formula  space group  system  functional  result
orthorhombic SnO (tin(II) oxide)  Pca21, No. 29  (0 1 0) surface, top layer Sn, then O  r2SCAN+rVV10  Δz of surface Sn (positive away from the slab center) 0.02 Å
tetragonal Cu2AuGaTe4 (copper gold gallium telluride)  I-42m, No. 121  (1 0 1) surface, top layer half a plane of Au, then Te  r2SCAN+rVV10  Δz of surface Au (positive away from the slab center) -0.96 Å
tetragonal Sr2Pb2EuCu3O8  P4/mmm, No. 123  (1 0 1) surface, top layer 0.5 O (out of CuO2), then half a plane of Cu, CuO1.5 (out of CuO2) and O  r²SCAN  Δz of surface O (positive away from the slab center) -0.43 Å
rhombohedral Ba3Mn2O8 (barium hypomanganate)  R-3m, No. 166  (01-12) surface, top layer O, then Ba  r2SCAN+U  Δz of surface O (positive away from the slab center) 0.14 Å
ScAsSe  Pnma  (001) surface, ending in Sc over Se  r²SCAN  Δz of surface Sc (positive away from the slab center) -0.49 Å
awaruite (FeNi3)  -  (1 1 1) surface, top layer FeNi3, then FeNi3  r²SCAN  Δz of surface Fe (positive away from the slab center) -0.03 Å; Δz of surface Ni (positive away from the slab center) -0.05 Å
tetragonal Nb3Si (niobium silicide)  I-4, No. 82  (1 1 0) surface, top layer Nb, then Nb and Nb  r²SCAN  Δz of surface Nb (positive away from the slab center) -0.26 Å
tetragonal Zr4Cr4Si7 (zirconium chromium silicide)  I4/mmm, No. 139  (1 1 0) surface, top layer 0.5 Si (out of 3 Si), then half a plane of Cr, 2.5 Si (out of 3 Si) and 2 Si  r²SCAN  Δz of surface Si (positive away from the slab center) -0.11 Å
BaAl2Se4  Cccm  (011) surface, ending in 2 Se over BaAl2  r2SCAN+rVV10  Δz of surface Se (positive away from the slab center) 0.05 Å
orthorhombic Ho2Al intermetallic  Pnma, No. 62  (1 0 1) surface, top layer Al, then Ho and 2 Ho  r²SCAN  Δz of surface Al (positive away from the slab center) -0.46 Å
tetragonal ordered Hf0.2Zr0.8N  I4/m, No. 87  (1 0 0) surface, top layer ZrN, then ZrN and HfN  r²SCAN  Δz of surface Zr (positive away from the slab center) -0.14 Å; Δz of surface N (positive away from the slab center) -0.06 Å
monoclinic Ag2Cu2TeO6  C2/m, No. 12  (0 1 0) surface, top layer AgCuO2, then TeO2  r²SCAN  Δz of surface Cu (positive away from the slab center) -0.42 Å; Δz of surface O (positive away from the slab center) -0.07 Å; Δz of surface Ag (positive away from the slab center) -0.15 Å
tetragonal CaLa2Ag3 intermetallic  P4/mmm, No. 123  (0 0 1) surface, top layer half a plane of Ca, then Ag  r²SCAN  Δz of surface Ca (positive away from the slab center) -0.35 Å
hexagonal BaPt5 intermetallic  P6/mmm, No. 191  (10-11) surface, top layer half a plane of Pt, then Pt and BaPt2  r²SCAN  Δz of surface Pt (positive away from the slab center) -0.17 Å
tetragonal ZrRh4Zn2Ga intermetallic  P4/mmm, No. 123  (1 0 1) surface, top layer half a plane of Zn, then Rh  r²SCAN  Δz of surface Zn (positive away from the slab center) -0.12 Å
Ba2CaCoV2F14  C2/c  (100) surface, ending in half a plane of F over Ba  r2SCAN+U  Δz of surface F (positive away from the slab center) -0.01 Å
rhombohedral Mg3N2 (trimagnesium dinitride)  R-3c, No. 167  (01-12) surface, top layer Mg, then N  r²SCAN  Δz of surface Mg (positive away from the slab center) -0.13 Å
tetragonal LiBa2N (lithium barium nitride)  P42/nmc, No. 137  (1 1 0) surface, top layer LiBa, then N  r2SCAN+rVV10  Δz of surface Ba (positive away from the slab center) 0.07 Å; Δz of surface Li (positive away from the slab center) -0.12 Å
CuGa3P2Se2  P-4m2  (001) surface, ending in half a plane of Cu over Se  r²SCAN  Δz of surface Cu (positive away from the slab center) -1.13 Å
orthorhombic Sc9Te2 (scandium telluride)  Cmc21, No. 36  (0 1 0) surface, top layer Sc, then Sc (out of 3 Sc), 2 Sc (out of 3 Sc) and Sc  r²SCAN  Δz of surface Sc (positive away from the slab center) -0.40 Å
orthorhombic PtP2O6  Pmna, No. 53  (1 0 1) surface, top layer half a plane of O, then O and P  r²SCAN  Δz of surface O (positive away from the slab center) 0.00 Å
rhombohedral La2Ga2Te (lanthanum gallium telluride)  R-3m, No. 166  (10-11) surface, top layer La, then Ga  r2SCAN+rVV10  Δz of surface La (positive away from the slab center) -0.22 Å
monoclinic Sr6Se5S  C2/m, No. 12  (0 1 0) surface, top layer Sr2Se2, then Sr2SeS  r2SCAN+rVV10  Δz of surface Sr (positive away from the slab center) -0.16 Å; Δz of surface Se (positive away from the slab center) 0.00 Å
trigonal MgAl2Si2 (magnesium aluminum silicide)  P-3m1, No. 164  (0001) surface, top layer half a plane of Mg, then Si  r²SCAN  Δz of surface Mg (positive away from the slab center) -0.56 Å